Relaxed structures from a DFT study of interstitial H near the interface of Al2O3 on Al0.25Ga0.75N(0001)

They can include metastable forms and reference structures, such as a clean host or a free molecule. Learned potentials proposed many of the starting structures, and made any amorphous part.

A periodic cell (Al71Ga56H5N75O79, charge -1), relaxed in r2SCAN:
286
Lattice="11.4785 0 0 -0.4415 11.47 0 -0.3357 -0.4538 23.5157" pbc="T T T"
N 3.479 0.886 0.019
N 5.56 3.166 0.08
N 2.515 4.003 0.118
N 10.935 4.802 0.115
N 7.826 5.487 0.101
N 0.787 10.089 0.062
N 0.342 1.685 0.199
N 8.705 2.39 0.169
N 4.685 6.295 0.241
N 6.907 8.589 0.197
N 6.522 0.158 0.329
N 1.719 7.084 0.286
N 10.022 7.842 0.338
N 3.934 9.329 0.259
N 9.101 10.922 0.332
Al 5.16 1.452 0.739
Ga 2.171 2.182 0.717
Ga 10.459 3.013 0.744
Ga 7.329 3.709 0.704
Ga 4.308 4.458 0.777
Ga 1.204 5.254 0.801
Ga 9.557 5.996 0.818
Ga 6.523 6.759 0.793
Ga 2.551 10.623 0.755
Ga 10.944 11.339 0.803
Al 8.27 0.714 0.889
Al 3.466 7.579 0.859
Ga 0.337 8.353 0.852
Ga 8.652 9.093 0.903
Al 5.651 9.832 0.865
N 5.16 1.384 2.687
N 2.144 2.167 2.7
N 10.506 2.968 2.705
N 7.388 3.72 2.707
N 4.303 4.487 2.741
N 3.383 7.561 2.746
N 2.54 10.667 2.724
N 8.23 0.677 2.769
N 1.23 5.302 2.761
N 9.602 6.011 2.776
N 6.512 6.796 2.751
N 0.382 8.305 2.797
N 8.714 9.089 2.823
N 5.65 9.888 2.754
N 10.939 11.369 2.751
Al 6.493 0.178 3.348
Al 3.432 0.928 3.34
Ga 5.627 3.188 3.325
Ga 2.536 3.973 3.346
Ga 0.356 1.696 3.351
Ga 8.728 2.47 3.358
Ga 10.942 4.743 3.381
Ga 7.822 5.498 3.364
Ga 4.74 6.281 3.357
Al 1.67 7.042 3.379
Ga 10.059 7.804 3.385
Ga 6.942 8.576 3.411
Ga 3.858 9.364 3.353
Ga 0.799 10.113 3.397
Ga 9.156 10.888 3.396
N 6.519 0.172 5.249
N 3.401 0.891 5.259
N 0.311 1.716 5.313
N 8.784 2.469 5.319
N 5.643 3.208 5.286
N 2.541 3.971 5.301
N 10.927 4.7 5.344
N 7.809 5.539 5.32
N 4.793 6.311 5.316
N 1.663 7.031 5.278
N 10.033 7.835 5.338
N 3.838 9.384 5.305
N 0.825 10.123 5.346
N 9.171 10.833 5.349
N 6.987 8.557 5.363
Ga 8.285 0.674 5.931
Ga 5.174 1.424 5.907
Ga 2.096 2.186 5.947
Al 10.505 2.952 5.949
Ga 7.415 3.727 5.92
Ga 4.318 4.503 5.893
Ga 9.606 6.021 5.923
Al 6.529 6.801 5.914
Ga 3.428 7.577 5.921
Ga 0.347 8.322 5.941
Al 8.734 9.081 5.935
Ga 5.632 9.862 5.923
Al 2.55 10.627 5.931
Ga 11.388 -0.087 5.964
Ga 1.222 5.25 5.954
N 4.278 4.492 7.833
N 6.54 6.802 7.801
N 8.759 9.091 7.829
N 2.576 10.6 7.83
N -0.052 -0.057 7.922
N 8.293 0.697 7.89
N 5.167 1.439 7.857
N 2.064 2.222 7.924
N 10.507 2.897 7.859
N 7.449 3.692 7.873
N 1.262 5.222 7.929
N 9.628 6.007 7.864
N 3.442 7.619 7.872
N 0.358 8.31 7.888
N 5.592 9.867 7.87
Ga 5.636 3.232 8.441
Ga 4.766 6.295 8.424
Ga 6.509 0.184 8.509
Ga 3.402 0.917 8.515
Al 0.338 1.682 8.547
Al 8.76 2.44 8.466
Al 2.583 3.963 8.482
Ga 10.918 4.713 8.507
Ga 7.849 5.519 8.47
Ga 1.692 7.05 8.515
Ga 10.068 7.79 8.511
Ga 6.971 8.61 8.452
Al 3.865 9.371 8.484
Ga 0.817 10.09 8.542
Ga 9.202 10.873 8.512
N 8.795 2.456 10.348
N 4.782 6.273 10.342
N 5.618 3.267 10.374
N 2.672 3.971 10.388
N 7.831 5.532 10.414
N 6.951 8.685 10.383
N 3.872 9.407 10.381
N 6.472 0.195 10.467
N 3.378 0.886 10.481
N 0.315 1.673 10.493
N 10.899 4.688 10.472
N 1.718 7.027 10.485
N 10.082 7.758 10.451
N 0.867 10.042 10.503
N 9.226 10.868 10.457
Ga 7.425 3.711 10.91
Ga 1.257 5.196 10.888
Ga 5.137 1.508 11.027
Al 4.399 4.557 10.997
Ga 6.52 6.853 10.976
Ga 3.519 7.592 11.008
Ga 8.757 9.089 11.028
Al 5.614 9.895 11.007
Ga 8.293 0.674 11.072
Ga 2.093 2.225 11.073
Al 10.476 2.925 11.052
Ga 0.36 8.253 11.149
Al 2.568 10.595 11.119
Ga -0.048 -0.194 11.196
Ga 9.568 6.006 11.166
H 8.317 0.666 12.603
O 7.356 3.358 12.734
O 1.213 4.993 12.712
O 6.614 7.304 12.742
O 5.38 9.888 12.745
O 4.743 2.026 12.834
O 4.775 4.767 12.753
O 3.92 7.472 12.807
O 9.059 8.914 12.839
O 10.426 2.978 12.87
O 2.619 10.781 12.908
O 1.873 2.422 12.986
O 9.077 6.093 12.979
O 0.279 7.875 13.039
O -0.226 10.712 12.992
Al 5.707 3.385 13.614
Al 8.157 7.576 13.606
Al 8.773 2.856 13.75
Al 0.523 3.593 13.689
Al 4.052 6.033 13.841
Al 0.888 6.377 13.777
Al 5.383 8.268 13.763
Al 4.2 10.717 13.826
Al 3.323 2.154 13.974
Al 10.572 9.161 13.959
Al 1.149 11.154 14.202
O 8.695 1.282 14.607
O -0.304 5.317 14.566
O 2.447 6.168 14.654
O 5.549 0.414 14.806
O 4.145 3.522 14.822
Al 9.405 5.69 14.767
O 6.99 8.547 14.775
O 4.272 9.305 14.873
O 3.096 0.69 14.995
O 5.139 6.755 15
O 9.709 7.614 14.95
O 0.447 0.804 15.077
O 6.722 2.929 15.054
O 9.08 3.943 15.052
O 0.79 9.649 15.13
O 9.491 10.223 15.093
Al 10.173 0.472 15.266
O 7.597 5.895 15.277
Al 7.046 1.116 15.435
O 0.892 3.355 15.418
Al 8.001 9.605 15.798
Al 7.51 4.209 16.127
Al 6.656 7.169 16.18
Al 4.503 0.757 16.349
Al -0.101 4.768 16.342
Al 2.386 6.369 16.418
O 7.27 11.059 16.401
Al 0.554 1.946 16.569
Al 4.306 3.848 16.56
Al 4.081 9.034 16.561
O 10.297 1.33 16.782
O 9.779 5.727 16.757
O 0.755 6.195 16.832
O 2.564 8.111 16.75
Al 1.041 9.126 16.783
Al 9.716 7.514 16.852
O 8.109 8.292 16.945
O 6.128 1.358 17.03
O 3.78 2.26 17.123
O 5.892 4.366 17.146
O 3.244 5.101 17.293
O 5.375 8.017 17.253
O 10.864 8.803 17.302
O 3.95 10.667 17.298
O -0.2 3.443 17.558
O 8.45 3.749 17.628
H 7.377 6.196 17.662
Al 7.146 0.318 17.934
O 1.509 1.323 18.003
Al 9.585 2.447 17.953
O 1.597 9.816 18.387
Al 8.836 5.395 18.47
O 8.468 1.144 18.652
Al 3.23 2.236 18.803
O 9.711 7.184 18.849
Al 5.092 7.575 18.941
Al 5.885 4.538 18.958
Al 10.248 9.199 18.961
Al 1.504 -0.085 19.11
O 5.886 10.728 19.094
O 2.081 3.599 19.231
Al 2.917 5.226 19.245
O 8.663 10.049 19.237
Al 4.064 10.564 19.212
O -0.649 10.928 19.172
Al 0.229 3.421 19.345
O 4.652 5.911 19.28
O 3.749 8.715 19.29
O 1.659 6.559 19.35
O 3.391 0.535 19.487
O 10.541 2.087 19.477
O 4.773 3.206 19.515
O 10.56 4.875 19.5
Al 1.938 8.356 19.535
Al 9.833 0.413 19.553
O 7.463 4.99 19.695
Al -0.232 6.575 19.685
Al 7.087 9.626 19.74
O 6.493 8.025 19.837
O 0.107 8.446 19.962
O 1.566 -0.345 21.027
O 6.679 1.977 21.248
O 0.516 3.553 21.223
O 3.014 5.062 21.18
O 3.968 10.528 21.2
O 9.281 0.534 21.293
O 3.387 2.215 21.436
Al 5.201 2.865 21.396
O 2.034 8.577 21.358
Al 3.171 0.381 21.543
O 8.911 3.742 21.529
O 5.731 4.654 21.534
Al 7.538 5.002 21.546
O 10.803 6.306 21.47
O 7.209 9.683 21.517
O 7.992 6.817 21.624
O 4.808 7.545 21.618
O 9.995 9.189 21.635
Al 0.452 9.506 21.617
Al 2.213 3.568 21.741
Al 10.55 4.482 21.691
Al 8.306 2.029 21.782
Al 6.61 7.984 21.758
Al 4.436 5.808 21.89
Al 3.658 8.915 21.902
Al 9.598 7.454 22.024
Al 8.73 10.398 22.023
H 0.001 1.207 22.692
H 6.214 -0.309 22.818
H 1.35 6.654 22.78

A periodic cell (Al71Ga56H5N75O79, net moment 1 μB), relaxed in r2SCAN:
286
Lattice="11.4785 0 0 -0.4415 11.47 0 -0.3357 -0.4538 23.5157" pbc="T T T"
N 3.481 0.886 0.019
N 5.566 3.176 0.048
N 2.518 4.002 0.124
N 10.939 4.797 0.121
N 7.832 5.493 0.082
N 0.79 10.091 0.064
N 0.345 1.684 0.199
N 8.712 2.397 0.158
N 4.698 6.292 0.214
N 6.91 8.593 0.191
N 6.525 0.164 0.321
N 1.724 7.082 0.281
N 10.028 7.843 0.33
N 3.937 9.329 0.258
N 9.104 10.922 0.333
Al 5.163 1.457 0.732
Ga 2.171 2.18 0.725
Ga 7.336 3.715 0.698
Ga 10.464 3.007 0.753
Ga 4.311 4.463 0.773
Ga 1.21 5.255 0.81
Ga 9.562 6.001 0.819
Ga 6.526 6.765 0.789
Ga 2.554 10.624 0.762
Ga 10.946 11.34 0.808
Al 8.272 0.718 0.885
Al 3.474 7.575 0.851
Ga 0.343 8.353 0.854
Ga 8.656 9.093 0.904
Al 5.654 9.837 0.865
N 5.159 1.392 2.677
N 2.142 2.169 2.702
N 10.504 2.97 2.708
N 7.386 3.725 2.695
N 4.303 4.49 2.732
N 6.511 6.799 2.743
N 3.385 7.56 2.738
N 2.54 10.669 2.724
N 8.228 0.683 2.764
N 1.228 5.304 2.762
N 9.6 6.013 2.771
N 0.382 8.306 2.796
N 8.713 9.091 2.82
N 5.649 9.892 2.751
N 10.937 11.372 2.752
Al 6.491 0.184 3.344
Al 3.431 0.932 3.339
Ga 5.626 3.192 3.324
Ga 2.536 3.975 3.346
Ga 0.354 1.698 3.356
Ga 8.724 2.474 3.358
Ga 10.939 4.746 3.384
Ga 7.82 5.502 3.363
Ga 4.739 6.284 3.356
Al 1.671 7.045 3.379
Ga 10.058 7.807 3.386
Ga 6.94 8.58 3.41
Ga 3.857 9.365 3.351
Ga 0.797 10.115 3.398
Ga 9.152 10.892 3.395
N 6.512 0.178 5.245
N 3.396 0.896 5.256
N 0.304 1.722 5.315
N 8.776 2.476 5.317
N 5.637 3.214 5.283
N 2.535 3.976 5.3
N 10.919 4.705 5.344
N 7.803 5.544 5.317
N 4.787 6.315 5.314
N 1.656 7.035 5.277
N 10.026 7.838 5.337
N 3.831 9.387 5.302
N 0.818 10.126 5.345
N 9.164 10.838 5.348
N 6.981 8.562 5.36
Ga 8.277 0.68 5.928
Ga 5.167 1.429 5.904
Ga 2.09 2.191 5.946
Ga 7.408 3.732 5.92
Ga 4.312 4.506 5.892
Ga 9.598 6.025 5.923
Al 6.522 6.806 5.912
Ga 3.421 7.581 5.918
Ga 0.339 8.327 5.939
Al 8.727 9.086 5.933
Ga 5.625 9.868 5.918
Al 2.543 10.632 5.927
Ga 11.381 -0.082 5.962
Al 10.497 2.957 5.95
Ga 1.215 5.255 5.953
N 4.266 4.496 7.833
N 6.529 6.808 7.8
N 8.749 9.098 7.829
N 2.563 10.607 7.828
N -0.062 -0.051 7.921
N 8.281 0.706 7.887
N 5.156 1.446 7.855
N 2.054 2.228 7.925
N 10.494 2.904 7.861
N 7.436 3.699 7.874
N 1.248 5.226 7.929
N 9.614 6.012 7.865
N 3.428 7.624 7.871
N 0.344 8.316 7.888
N 5.58 9.875 7.866
Ga 5.624 3.236 8.441
Ga 4.754 6.3 8.416
Ga 6.958 8.618 8.443
Ga 6.498 0.193 8.504
Ga 3.391 0.922 8.512
Al 0.327 1.689 8.544
Al 8.746 2.448 8.466
Al 2.569 3.97 8.48
Ga 10.903 4.72 8.507
Ga 7.836 5.524 8.469
Ga 1.675 7.054 8.508
Ga 10.054 7.793 8.508
Al 3.852 9.379 8.474
Ga 0.804 10.096 8.538
Ga 9.19 10.884 8.503
N 4.765 6.28 10.336
N 8.776 2.466 10.35
N 5.602 3.272 10.377
N 2.652 3.981 10.39
N 7.811 5.537 10.418
N 6.936 8.697 10.378
N 3.853 9.416 10.371
N 9.211 10.883 10.45
N 6.458 0.206 10.466
N 3.365 0.891 10.483
N 0.301 1.682 10.494
N 10.875 4.697 10.479
N 1.692 7.031 10.483
N 10.06 7.76 10.455
N 0.848 10.047 10.503
Ga 7.404 3.716 10.916
Ga 1.235 5.202 10.889
Ga 5.121 1.515 11.029
Al 10.457 2.931 11.047
Al 4.381 4.564 10.987
Ga 6.501 6.864 10.962
Ga 3.494 7.599 10.979
Ga 8.745 9.107 11.003
Al 5.594 9.908 10.992
Ga 8.277 0.684 11.068
Ga 2.082 2.231 11.066
Ga 0.338 8.258 11.145
Al 2.551 10.601 11.114
Ga -0.063 -0.183 11.186
Ga 9.54 6.01 11.172
H 8.307 0.687 12.602
O 7.338 3.368 12.75
O 4.745 4.768 12.748
O 1.172 4.995 12.719
O 6.598 7.335 12.73
O 5.343 9.904 12.732
O 4.733 2.027 12.848
O 3.876 7.478 12.783
O 9.064 8.957 12.825
O 10.409 2.979 12.873
O 2.593 10.788 12.91
O 1.868 2.427 12.987
O 9.01 6.106 13.004
O 0.238 7.879 13.047
O -0.245 10.728 12.991
Al 5.691 3.391 13.622
Al 8.157 7.639 13.559
Al 8.763 2.852 13.747
Al 0.515 3.572 13.672
Al 5.326 8.289 13.702
Al 3.994 6.032 13.807
Al 0.843 6.378 13.782
Al 4.172 10.734 13.829
Al 10.574 9.191 13.947
Al 3.316 2.171 13.984
Al 1.141 11.161 14.188
O 8.688 1.284 14.622
O -0.355 5.346 14.591
O 2.409 6.174 14.656
O 5.543 0.404 14.816
O 4.139 3.546 14.837
Al 9.343 5.701 14.79
O 6.966 8.559 14.757
O 5.103 6.772 14.931
O 4.243 9.307 14.865
O 3.094 0.699 14.998
O 9.617 7.602 14.979
O 0.439 0.809 15.06
O 6.686 2.916 15.081
O 9.032 3.951 15.054
O 0.755 9.657 15.124
O 9.477 10.201 15.112
Al 10.168 0.454 15.257
Al 7.041 1.095 15.437
O 0.869 3.357 15.405
O 7.53 5.855 15.493
Al 7.998 9.564 15.831
Al 6.519 7.231 16.026
Al 7.497 4.145 16.172
Al -0.109 4.746 16.331
Al 4.505 0.762 16.354
Al 2.357 6.362 16.424
O 7.262 11.024 16.41
Al 0.554 1.933 16.556
Al 4.335 3.866 16.58
Al 4.029 9.041 16.555
O 2.518 8.11 16.738
O 10.307 1.287 16.782
O 9.754 5.7 16.808
Al 0.996 9.126 16.777
O 0.739 6.154 16.874
Al 9.663 7.485 16.893
O 6.141 1.349 17.039
O 8.012 8.203 16.97
O 3.802 2.273 17.13
O 5.92 4.402 17.219
O 5.314 7.973 17.223
O 3.263 5.122 17.293
O 10.815 8.789 17.301
O 3.944 10.67 17.299
O -0.209 3.416 17.55
O 8.483 3.712 17.659
Al 7.151 0.3 17.936
O 1.507 1.326 17.998
Al 9.603 2.392 17.951
H 7.284 6.398 18.103
O 1.57 9.814 18.371
Al 9.064 5.261 18.541
O 8.477 1.116 18.654
Al 3.251 2.235 18.81
O 9.723 7.134 18.863
Al 5.063 7.582 18.938
Al 5.875 4.532 19.039
Al 10.263 9.207 18.975
Al 1.51 -0.081 19.107
O 5.889 10.716 19.093
O 2.094 3.597 19.212
Al 2.917 5.225 19.246
O 8.668 10.026 19.216
Al 4.071 10.573 19.217
O -0.644 10.924 19.183
Al 0.264 3.374 19.337
O 4.647 5.916 19.303
O 3.738 8.73 19.268
O 1.677 6.565 19.361
O 3.389 0.531 19.478
O 10.548 2.068 19.483
O 4.775 3.188 19.532
O 10.626 4.852 19.489
Al 1.939 8.369 19.53
Al 9.836 0.396 19.565
O 7.522 5.066 19.613
Al -0.192 6.578 19.696
Al 7.093 9.614 19.731
O 6.484 8.018 19.813
O 0.111 8.435 19.958
O 1.569 -0.343 21.025
O 6.697 1.991 21.226
O 0.531 3.534 21.22
O 3.028 5.043 21.177
O 3.972 10.53 21.196
O 9.28 0.526 21.294
O 3.389 2.207 21.436
Al 5.209 2.851 21.423
O 5.772 4.673 21.446
O 2.038 8.587 21.351
O 8.92 3.762 21.49
O 10.804 6.288 21.461
O 7.216 9.678 21.503
Al 3.17 0.378 21.552
Al 7.569 5.035 21.556
O 8 6.834 21.609
O 4.809 7.555 21.603
O 10.003 9.192 21.623
Al 0.46 9.515 21.628
Al 10.576 4.465 21.721
Al 8.317 2.033 21.776
Al 2.223 3.559 21.757
Al 6.609 7.991 21.761
Al 4.451 5.811 21.863
Al 3.659 8.921 21.908
Al 9.611 7.455 22.018
Al 8.732 10.394 22.029
H 0.004 1.207 22.693
H 6.217 -0.308 22.81
H 1.354 6.65 22.776

A periodic cell (Al71Ga56H5N75O79, net moment 1 μB), relaxed in r2SCAN:
286
Lattice="11.4785 0 0 -0.4415 11.47 0 -0.3357 -0.4538 23.5157" pbc="T T T"
N 3.489 0.891 0
N 5.577 3.193 0.011
N 0.794 10.095 0.048
N 8.71 2.406 0.134
N 2.523 4.005 0.107
N 10.929 4.802 0.095
N 0.347 1.689 0.183
N 7.83 5.494 0.22
N 4.716 6.297 0.183
N 6.917 8.593 0.196
N 3.948 9.331 0.244
N 6.53 0.17 0.303
N 1.729 7.084 0.263
N 10.029 7.843 0.326
N 9.103 10.924 0.316
Al 5.165 1.466 0.717
Ga 2.173 2.182 0.72
Ga 10.469 3.008 0.748
Ga 7.33 3.683 0.754
Ga 4.312 4.469 0.764
Ga 1.212 5.256 0.798
Ga 6.504 6.79 0.846
Al 3.477 7.577 0.838
Ga 2.559 10.629 0.756
Ga 10.951 11.346 0.801
Al 8.277 0.721 0.877
Ga 9.603 6.013 0.874
Ga 0.353 8.36 0.851
Ga 8.667 9.102 0.916
Al 5.656 9.848 0.865
N 5.164 1.399 2.659
N 2.147 2.171 2.691
N 10.506 2.974 2.697
N 7.387 3.72 2.717
N 4.309 4.495 2.718
N 1.23 5.307 2.748
N 3.39 7.561 2.722
N 5.654 9.899 2.744
N 2.546 10.672 2.712
N 10.94 11.375 2.741
N 8.232 0.687 2.751
N 9.611 6.019 2.798
N 6.508 6.808 2.771
N 0.387 8.31 2.788
N 8.718 9.094 2.823
Al 6.495 0.19 3.341
Al 3.437 0.935 3.332
Ga 5.621 3.193 3.337
Ga 2.54 3.978 3.341
Ga 3.861 9.367 3.348
Ga 0.36 1.7 3.352
Ga 8.734 2.471 3.37
Ga 10.95 4.742 3.397
Ga 7.824 5.503 3.379
Ga 4.734 6.285 3.371
Al 1.675 7.047 3.373
Ga 10.068 7.818 3.404
Ga 6.945 8.593 3.425
Ga 0.802 10.121 3.395
Ga 9.158 10.898 3.398
N 6.518 0.181 5.238
N 3.403 0.896 5.247
N 0.309 1.723 5.31
N 8.783 2.475 5.321
N 5.639 3.214 5.287
N 2.542 3.978 5.293
N 10.927 4.704 5.349
N 7.807 5.545 5.325
N 4.79 6.316 5.319
N 1.661 7.037 5.269
N 10.032 7.843 5.346
N 3.836 9.388 5.297
N 0.823 10.129 5.34
N 9.168 10.84 5.347
N 6.987 8.566 5.368
Ga 8.282 0.68 5.931
Ga 5.171 1.429 5.906
Ga 2.096 2.192 5.941
Ga 7.412 3.732 5.925
Ga 4.314 4.507 5.897
Ga 9.605 6.026 5.928
Al 6.526 6.808 5.917
Ga 3.423 7.584 5.92
Ga 0.348 8.33 5.941
Al 8.733 9.09 5.94
Ga 5.628 9.872 5.919
Al 2.549 10.634 5.922
Ga 11.387 -0.08 5.961
Al 10.504 2.956 5.954
Ga 1.223 5.256 5.954
N 4.271 4.495 7.836
N 6.534 6.808 7.802
N 8.755 9.101 7.833
N 2.569 10.607 7.822
N -0.056 -0.049 7.92
N 8.286 0.707 7.889
N 5.161 1.446 7.856
N 2.059 2.228 7.922
N 10.499 2.903 7.863
N 7.442 3.699 7.877
N 1.255 5.226 7.93
N 9.621 6.012 7.869
N 3.433 7.626 7.872
N 0.35 8.317 7.889
N 5.585 9.877 7.867
Ga 5.631 3.236 8.44
Ga 4.758 6.3 8.413
Ga 6.963 8.619 8.44
Ga 6.505 0.193 8.502
Ga 3.396 0.922 8.506
Al 0.333 1.689 8.54
Al 8.752 2.448 8.466
Al 2.575 3.968 8.477
Ga 10.911 4.718 8.506
Ga 7.842 5.524 8.468
Ga 1.681 7.053 8.507
Ga 10.06 7.794 8.507
Al 3.856 9.381 8.471
Ga 0.81 10.097 8.535
Ga 9.197 10.887 8.502
N 4.771 6.279 10.334
N 8.782 2.466 10.352
N 5.61 3.269 10.379
N 2.662 3.976 10.388
N 7.817 5.535 10.42
N 6.942 8.696 10.376
N 3.859 9.416 10.37
N 6.468 0.204 10.466
N 3.372 0.888 10.479
N 0.306 1.683 10.491
N 10.882 4.694 10.482
N 1.698 7.029 10.485
N 10.065 7.759 10.456
N 0.855 10.047 10.504
N 9.218 10.885 10.45
Ga 7.412 3.715 10.915
Ga 1.243 5.197 10.88
Ga 5.129 1.51 11.019
Al 10.464 2.929 11.043
Al 4.389 4.562 10.978
Ga 6.508 6.862 10.951
Ga 3.498 7.598 10.968
Ga 8.751 9.108 10.992
Al 5.602 9.907 10.981
Ga 8.284 0.684 11.065
Ga 2.088 2.226 11.052
Ga 0.345 8.258 11.136
Al 2.557 10.601 11.108
Ga -0.055 -0.18 11.18
Ga 9.547 6.006 11.166
H 8.314 0.701 12.6
O 4.755 4.762 12.742
O 1.193 4.984 12.715
O 6.604 7.329 12.724
O 5.356 9.898 12.725
O 4.746 2.014 12.847
O 7.348 3.367 12.754
O 3.882 7.477 12.776
O 9.071 8.964 12.82
O 10.418 2.972 12.876
O 2.603 10.793 12.908
O 1.871 2.408 12.982
O 9.007 6.099 13.009
O 0.24 7.88 13.048
O -0.24 10.734 12.993
Al 8.166 7.641 13.539
Al 5.698 3.383 13.609
Al 8.773 2.843 13.741
Al 0.533 3.558 13.654
Al 5.33 8.283 13.681
Al 3.997 6.027 13.79
Al 0.851 6.373 13.761
Al 4.185 10.727 13.813
Al 10.582 9.196 13.928
Al 3.324 2.157 13.966
Al 1.151 11.166 14.178
O 8.692 1.279 14.631
O -0.347 5.342 14.576
O 2.414 6.176 14.647
O 6.973 8.552 14.748
O 5.546 0.392 14.815
O 4.129 3.54 14.817
Al 9.348 5.691 14.78
O 5.106 6.763 14.919
O 4.252 9.3 14.852
O 3.094 0.702 15.003
O 9.615 7.602 14.97
O 0.443 0.804 15.064
O 6.678 2.903 15.082
O 9.028 3.939 15.063
O 0.776 9.662 15.115
O 9.486 10.191 15.117
Al 10.173 0.445 15.254
Al 7.043 1.084 15.431
O 0.884 3.352 15.396
O 7.534 5.844 15.54
Al 8.005 9.546 15.827
Al 6.517 7.23 15.997
Al 7.488 4.131 16.169
Al 4.507 0.756 16.343
Al -0.071 4.737 16.297
Al 2.37 6.365 16.409
O 7.263 11.004 16.402
Al 0.555 1.929 16.545
Al 4.315 3.856 16.547
Al 4.041 9.041 16.538
O 2.53 8.11 16.739
O 10.311 1.281 16.783
O 9.789 5.708 16.759
Al 1.014 9.136 16.762
O 0.761 6.137 16.88
Al 9.674 7.502 16.854
O 6.146 1.333 17.041
O 8.006 8.176 16.973
O 3.806 2.269 17.123
O 5.898 4.393 17.181
O 5.322 7.961 17.211
O 3.268 5.119 17.283
O 10.831 8.794 17.28
O 3.954 10.665 17.291
O -0.221 3.419 17.534
O 8.476 3.727 17.701
Al 7.157 0.273 17.925
Al 9.6 2.388 17.943
O 1.504 1.348 18.008
Al 9.178 5.286 18.428
O 1.574 9.824 18.36
O 8.476 1.107 18.639
Al 3.239 2.237 18.793
O 9.748 7.123 18.824
Al 5.045 7.605 18.921
Al 10.293 9.226 18.948
Al 5.822 4.576 18.965
Al 1.521 -0.073 19.104
O 5.909 10.663 19.076
O 2.093 3.607 19.194
Al 2.909 5.23 19.23
O 7.468 5.48 19.187
O 8.687 10.011 19.184
Al 4.084 10.583 19.208
O -0.636 10.941 19.169
Al 0.27 3.37 19.32
O 4.634 5.942 19.279
O 3.744 8.746 19.261
O 1.688 6.576 19.362
O 3.402 0.537 19.456
O 10.532 2.082 19.485
O 4.783 3.223 19.518
O 10.645 4.859 19.469
H 7.327 6.415 19.478
Al 1.944 8.383 19.52
Al 9.836 0.398 19.554
Al -0.174 6.592 19.686
Al 7.124 9.558 19.69
O 6.54 7.934 19.755
O 0.118 8.444 19.942
O 1.58 -0.339 21.008
O 6.696 1.988 21.177
O 0.533 3.551 21.201
O 3.074 5.028 21.156
O 3.983 10.541 21.178
O 9.261 0.518 21.274
O 2.048 8.596 21.336
O 3.396 2.212 21.403
Al 5.216 2.853 21.39
O 8.858 3.825 21.445
O 5.877 4.726 21.361
O 10.804 6.297 21.439
Al 3.177 0.384 21.549
O 7.233 9.631 21.463
O 7.992 6.78 21.608
O 4.831 7.573 21.566
O 9.999 9.183 21.607
Al 0.468 9.522 21.626
Al 2.229 3.562 21.748
Al 10.571 4.481 21.698
Al 8.303 2.029 21.756
Al 4.484 5.821 21.836
Al 6.613 7.981 21.799
Al 7.576 5.026 21.887
Al 3.666 8.936 21.901
Al 9.619 7.454 22.021
Al 8.731 10.386 22.018
H 0.008 1.211 22.676
H 6.215 -0.302 22.793
H 1.358 6.655 22.758
